First-principles data

We ran HISS on monoclinic SrAlNbO₅ [C2/c] and found that its computed widest gap near the Fermi level is 5.487 eV and its computed gap between filled and empty levels is 5.487 eV. When a nitrogen atom occupying a sulfur lattice site in famatinite Cu₃SbS₄ [I-42m] (25% N-doped) is calculated with DFT (LDA), the density of states within about 0.4 eV of the Fermi level is 0.502 states/eV per atom.